SrLu2S4 [Pnma] by r2SCAN+rVV10 -> K_0 72 GPa